Calculated properties

With DFT-HSE06, we obtain for Ir in an interstitial position in quartz (silicon(IV) oxide) [P3_221, no. 154] (charge +2, spin 1/2, about C1 symmetry, nucleus: O with 2 Si at 1.68 Å and 1 Ir at 2.01 Å, 2.01 Å from the atom with the most spin) an isotropic ¹⁷O hyperfine coupling a of -2.39 MHz, an axial ¹⁷O hyperfine coupling b (A∥ = a + 2b) of -2.21 MHz, a quadrupole coupling eQVzz/h of ¹⁷O of 6.66 MHz, a field-gradient asymmetry η of 0.22, a net spin on the atom (in its Voronoi cell) of 0.016 electrons and a net p spin on the atom (in its PAW sphere) of 0.002 electrons.
Calculations on the etch step (*Si)SiH3 → *SiH + SiH2(g) (SiH2 leaving; once the site has reacted with 2 H2) on H-terminated Si0.5Ge0.5(100)-(2×1) with one H per dimer atom (at the Si initially bonded to H at 1.48, 1.48 and 1.49 Å and to Si at 2.35 Å, breaking its 1.48 Å and 2.35 Å bonds, 1.22 nm² cell) with RPBE//r2SCAN+rVV10 (remark: r2SCAN+rVV10 missed its lab check on desorption; may include the relief of strain in an etched pit; one random arrangement of the alloy) yield a reaction energy (to the separated products) of 1.97 eV.
With LAK on r2SCAN geometries, we obtain for Ge-doped InAlP2 (P-4m2, 3.12% of In sites substituted, 3.4×10²⁰ cm⁻³) (ordered alloy, neutral dopants in a periodic supercell, undoped r2SCAN lattice parameters, without SOC) (remark: not checked against measurements) a share of the conduction band edge on Ge of 3.8 % and a spin splitting of the conduction band edge (minority minus majority) of 0.021 eV.
With binary-encounter-Bethe (BEB) theory on G0W0 levels//ωB97X-D3(BJ), we obtain for gaseous HfI2 (name: hafnium diiodide) (remark: not checked against measurements; spin-contaminated) an electron-impact ionization rate coefficient (Maxwellian electrons, kT = 2 eV) of 1.4e-15 m³/s, an electron-impact ionization rate coefficient (Maxwellian electrons, kT = 3 eV) of 8.6e-15 m³/s, an electron-impact ionization rate coefficient (Maxwellian electrons, kT = 5 eV) of 4.2e-14 m³/s and an electron-impact ionization rate coefficient (Maxwellian electrons, kT = 10 eV) of 1.7e-13 m³/s.
With harmonic transition-state theory on RPBE//rev-vdW-DF2, we obtain for the reaction HCOOH* → HCO* + OH* on Rh(211) precovered with 1.7 acac per nm² (1.78 nm² cell, acac: acetylacetonate) (remark: any barrier to entering the layer is left out) a log10 of the reaction probability per collision from the gas (300 °C, if the layer doesn't block it) of -8.6.
Calculations on an O interstitial in monoclinic zirconium(IV) oxide (spin-polarized, total moment 1 μB at charge state +1 and 0 μB at charge state 0) with DFT-r2SCAN (remark: one charge is never the lowest (negative U); one vibration describes it poorly; from an extrapolated curve; such barriers missed their lab check, and real ones can be far lower) yield a Marcus capture barrier (electron capture at charge +1) of 1.25 eV.
With DFT-HSE06, we obtain for the complex formed by F in an interstitial position and substitutional Cl on the C site in 4H-carborundum (4H polytype, charge +1, spin 1/2, on the hexagonal site of C, about C1 symmetry, nucleus: C with 4 Si at 1.86 to 1.90 Å, 4.38 Å from the atom with the most spin) a principal ¹³C hyperfine value (smallest in size) of 29.0 MHz, a principal ¹³C hyperfine value (middle in size) of 29.3 MHz, a principal ¹³C hyperfine value (largest in size) of 32.1 MHz and a core-polarization part of the isotropic ¹³C hyperfine coupling of -0.05 MHz.
Calculations on Ni(CH2CHCH2)2* dissociating to Ni(CH2CHCH2)(CH2CHCH)* and H* on δ-Ni2Si(100) (b < a < c), Ni-terminated and precovered with 22.9 Ni/nm² (1.05 nm² surface supercell) with harmonic transition-state theory on rev-vdW-DF2 (remark: this method missed its lab check on clean surfaces' barriers; close to its periodic image, so may depend on the cell's size; an adsorbed state may be short-lived; the program warned about an electronic state; may be too fast, as any rise to the separated fragments isn't counted) yield a log10 of the forward rate constant in s⁻¹ (200 °C) of 10.1, a log10 of the forward rate constant in s⁻¹ (300 °C) of 10.5 and a log10 of the forward rate constant in s⁻¹ (400 °C) of 10.8.